DFT results

## bct In(101)/rhombohedral Bi4Se3(0001) junction
r2SCAN+rVV10 results
interface separation energy: 0.534 J/m^2
shortest film–substrate distance: 3.19 Å
contact potential V_c: -0.433 eV

## tetragonal Pd4S(001)/cubic RbHgF3(100) junction
r2SCAN+rVV10 results
remark: this method failed a lab check: work of separation
interface separation energy: 1.76 J/m^2

## B1 HoN(100)/hexagonal MoSe2(0001) junction
r2SCAN+rVV10 results
interface separation energy: 0.594 J/m^2
shortest film–substrate distance: 3.15 Å
interface dipole Δ: -0.873 eV

## R-3m B6P(10-11) on P21/m HfS3(001), fit 2
r2SCAN+rVV10 results
interface separation energy: 1.67 J/m^2
shortest film–substrate distance: 1.86 Å
interface dipole Δ: 0.305 eV

## face-centered cubic Pt(100)/tetragonal ThOTe(001) junction
r2SCAN+rVV10 results
remark: this method failed a lab check: work of separation
interface separation energy: 1.73 J/m^2

## delafossite PtCoO2(11-20)/cubic LaSb(100) junction
r2SCAN+rVV10 results
interface separation energy: 2.20 J/m^2
shortest film–substrate distance: 2.25 Å
contact potential V_c: 0.928 eV

## Fm-3m TiN(100) on Pnma GaO2H(100)
r2SCAN+rVV10 results
remark: this method failed a lab check: work of separation
interface separation energy: 0.958 J/m^2

## post-perovskite CaPtO3(110)/cubic CsBr(110) junction
r2SCAN+rVV10 results
interface separation energy: 0.627 J/m^2
shortest film–substrate distance: 2.57 Å
interface dipole Δ: 0.985 eV